1. intermetallic LiIr2Sn [Fm-3m]: DFT (LDA) atomic volume 14.4 Å³ per atom